First-principles data

crystal  space group  system  method  remark  result
Ag2As2SeS5  Cm  at 3 GPa  MACE-MPA-0 (machine-learned potential)  -  volume 21.7 Å³ per atom
VMo2Si3C6  #156  +1% uniaxial strain along [1-100]  DFT (LDA)  -  density of states within about 0.4 eV of the Fermi level 0.328 states/eV per atom
Cu2TiN2  #164  -  DFT-PBEsol  -  density of states within about 0.2 eV of the Fermi level 0.167 states/eV per atom; shear modulus (Hill average) 96.75 GPa; Young's modulus (Hill average) 249.8 GPa; elastic constant C11 381.8 GPa; elastic constant C12 128.8 GPa; elastic constant C13 143.6 GPa
C24H15NF6O8S8  P-1  -  rVV10  -  theoretical smallest direct gap 0.341 eV
NbMoS4  R3m  +4.5% shear strain between [11-20] and [1-100]  DFT-r2SCAN  -  theoretical band gap 0.00 eV
NbRhCu2Ni2  #44  -  MVS  -  density of states within about 0.2 eV of the Fermi level 0.671 states/eV per atom
Ti3VC2P2  #164  -  r²SCAN+rVV10  doubtful: it includes the strain energy of another functional's geometry  formation energy -1.10 eV per atom
Ca2Co2SiN  #71  -  MACE-MPA-0 (machine-learned potential)  -  lowest optical phonon at the zone centre (negative if imaginary) 97.22 cm⁻¹
Na2HI  P4/mmm  -  DFT-PBEsol  -  formation energy -0.62 eV per atom
HgZn2S2Se  #160  -  DFT-HSE06  -  lattice constant a 3.986 Å; lattice constant c 29.96 Å; density 5.734 g/cm³; mean distance to the nearest neighbour 2.417 Å
Ca2HfTiO6  #127  -  DFT-PBEsol  -  energy relative to the I4/m order 4.827 meV/atom
RhPdAs  #129  -  DFT-PBEsol  -  elastic constant C33 332.3 GPa; elastic constant C44 6.22 GPa; Poisson's ratio (Hill average) 0.422; longitudinal speed of sound in a polycrystal 4.626 km/s; transverse speed of sound in a polycrystal 1.694 km/s; elastic Debye temperature 231.3 K